First-principles data

crystal, functional, remark, result
I-42d ZnSnAs2(110) on F-43m InAs(110), r2SCAN+rVV10, -, work of separation 1.44 J/m²; shortest distance across 2.44 Å; interface dipole 0.15 eV
Cr(110) on a C(0001) (graphite structure) substrate, r2SCAN+rVV10, this method failed its lab check, work of separation 0.84 J/m²; work of adhesion (at most twice the metal's surface energy) 0.84 J/m²; contact angle 137 degrees